Simulation summary

Fe3Al (triiron aluminide) [No. 225] by r2SCAN+DMFT at 600 K with a fixed double counting => relative change in resistivity for a tenfold reduction in the assumed scattering rate 8 %, paramagnetic PF (DMFT, 600 K) 3.4 μW/(cm K²), electronic thermal conductivity κe in the paramagnetic state at 600 K from DMFT 7.0 W/m·K
Fe5Ir [No. 65] by r2SCAN+DMFT at 600 K with a fixed double counting => relative change in resistivity for a tenfold reduction in the assumed scattering rate 10 %, paramagnetic PF (DMFT, 600 K) 0.1 μW/(cm K²), electronic thermal conductivity κe in the paramagnetic state at 600 K from DMFT 19.9 W/m·K
Fe2Co3Ga [No. 164], j: 0.6, double counting: fixed, bands: r2scan, kelvin: 600 by r2SCAN+DMFT at 600 K with J = 0.6 eV and a fixed double counting => relative change in resistivity for a tenfold reduction in the assumed scattering rate 7 %, paramagnetic PF (DMFT, 600 K) 1.7 μW/(cm K²), electronic thermal conductivity κe in the paramagnetic state at 600 K from DMFT 12.1 W/m·K
ZrTi2Fe9 [No. 166] by r2SCAN+DMFT at 600 K with a fixed double counting => relative change in resistivity for a tenfold reduction in the assumed scattering rate 11 %, electronic thermal conductivity κe in the paramagnetic state at 600 K from DMFT 15.1 W/m·K